Simulation summary

1. carbon ditelluride in Pbcn, under an applied pressure of 1 GPa: HSE06+D3 computed E_g 1.00 eV
2. ordered MgS0.25Se0.5Te0.25 in C222, uniaxial strain ∥ [001]: -1.6%: HSE06 computed E_g (direct) 3.245 eV